Calculated properties

| Crystal | Space group | System | Method | Remark | Result |
|---|---|---|---|---|---|
| ZnS (zinc monosulfide) | P6_3mc | wurtzite structure, in tension along [2-1-10], other stresses relaxed | RPBE | - | true tensile stress at 1% strain 0.82 GPa; true tensile stress at 2.5% strain 1.99 GPa; true tensile stress at 5% strain 3.79 GPa; true tensile stress at 7.5% strain 5.33 GPa; true tensile stress at 10% strain 6.58 GPa; true tensile stress at 12.5% strain 7.59 GPa |
| baddeleyite-type hafnium(IV) oxide | - | La_Hf–Lu_Hf pair, charge -1, spin 1/2, about C1 symmetry, nucleus: Lu with 7 O at 2.13 to 2.47 Å, part of the defect, 2.14 Å from the atom with the most spin | hybrid DFT (HSE06) | this charge is never the stable one; the isotropic part lacks core polarization | A_iso(¹⁷⁵Lu) -56.6 MHz; anisotropic ¹⁷⁵Lu hyperfine constant b (A∥ = a + 2b) 3.31 MHz |